First-principles data

## Ru5RhPt2 (P3m1, #156)
optB88-vdW results
remark: doubtful: it includes the strain energy of another functional's geometry
formation energy per atom: 0.01 eV atom⁻¹

## TaOF2 (P4/mmm, #123)
DFT-PBEsol results
formation energy per atom: -2.77 eV atom⁻¹

## MnPt2Al4 (R-3m, #166)
DFT (LDA) results
formation energy per atom: -0.79 eV atom⁻¹

## C14H26NiO6 (P-1)
DFT-r2SCAN results
remark: doubtful: it includes the strain energy of another functional's geometry
formation energy per atom: -0.41 eV atom⁻¹